DFT results

According to r²SCAN, WSi4C5 (R3m, no. 160) has a DOS near E_F (about ±0.2 eV) of 0.166 states/eV per atom.